- MgGa2GeN4 (Pmm2): TASK median photon energy hν for optical transitions 9.077 eV
- copper zinc gallium sulfide Cu2ZnGa2S5 (#8): r2SCAN meta-GGA median photon energy hν for optical transitions 5.905 eV
- cadmium hafnium titanium oxide Cd2HfTiO6 (#146): DSH median photon energy hν for optical transitions 9.582 eV
- magnesium zirconium titanium oxide Mg2ZrTiO6 (#146): DD-r²SCANH median photon energy hν for optical transitions 10.17 eV